Calculated properties

CCSD(T)//PBE0-D3(BJ) run on the gas-phase reaction Zn(acac)2 → Zn(acac) + acac, acac: acetylacetonato (remark: not checked against measurements) finished: reaction enthalpy for bond cleavage at 298 K = 432.6 kJ mol⁻¹
transition-state theory on r2SCAN+rVV10 run on bare TiN(100), tricarbonyl(trimethylenemethane)ruthenium adsorbed on a full inhibitor layer of butylamine (bound by BuNH2 → C4H10N* + ½ H2; 5.6 per nm²), 1.78 nm² cell, gas at 10 Pa (remark: not checked against measurements; its electronic state is in doubt; with estimated vibrations) finished: log10(equilibrium coverage) of the molecularly adsorbed species at 250 °C, as a fraction of sites and with reactions neglected = -11.6